Task: estimate the LC-ωPBE-D3(BJ)/SMD//B3LYP-D4 result for the conversion of Al(OH)2(NHAlF(OH)(H2O))(H2O) into Al(OH)2(NH2)(H2O) and AlF2(OH)(H2O) by reaction with HF in water (1 M undissociated species in pure water, implicit solvent only) (remark: checked against only a few measurements; the continuum hydrates HF too weakly).
Answer: Gibbs energy of reaction at 25 °C -84.1 kJ/mol

Q: What does DLPNO-CCSD(T)/CBS//B3LYP-D4 plus ωB97M-V/SMD solvation give for the aqueous reaction HF + Hf(OH)3(NHHfF3) → HfF4 + Hf(OH)3(NH2) (undissociated molecules at 1 mol/L in pure water, no explicit solvent) (remark: checked against only a few measurements; the continuum hydrates HF too weakly)?
A: The Gibbs energy of reaction at 25 °C is -96.3 kJ/mol.

Q: What does LC-ωPBE-D3(BJ)/SMD//B3LYP-D4 give for the aqueous-phase reaction between NH2OH and SiH(SiH3)2(OSiH3) forming Si(ONH2)(SiH3)2(OSiH3) and H2 (1 M undissociated species in pure water, implicit solvent only) (remark: checked against only a few measurements)?
A: The Gibbs energy of reaction at 25 °C is -59.9 kJ/mol.

Task: estimate the r²SCAN-D4/SMD//B3LYP-D4 result for the aqueous-phase reaction between CH3C(O)OOH and Si(OH)3(SiH2CH3) forming CH3COOH and Si(OH)3(OSiH2CH3) (1 M undissociated species in pure water, implicit solvent only) (remark: checked against only a few measurements).
Answer: Gibbs energy of reaction at 25 °C -543.9 kJ/mol